Within r²SCAN, Zr4V2In3C3 (C2/c) is found to have a product of resistivity and electron mean free path along the least favourable axis of 46.0 ×10⁻¹⁶ Ω m².
Within r²SCAN, KV10S16 (P2/c) is found to have a Drude plasma frequency of 0.50 eV, a Fermi velocity vF (rms) of 1.37 ×10⁵ m/s, a ρ0λ product of 286 ×10⁻¹⁶ Ω m², a minimum unscreened plasma frequency of 0.09 eV, an ωp,max of 0.72 eV and a resistivity scaling figure of merit ρλ for the best axis of 142 ×10⁻¹⁶ Ω m².